K2CuBr3 (space group Pnma), neutral vacancy on the Br sublattice (site 1 of 3), 48-atom cell, from the pure elements by optB88-vdW (remark: doubtful: it includes the strain energy of another functional's geometry) => defect formation energy 4.37 eV
TiSn3S6Se2 (space group P-3m1), neutral vacancy on the Sn sublattice (next to 3 S and 3 Se), 36-atom cell, from the pure elements by rVV10 => defect formation energy 1.54 eV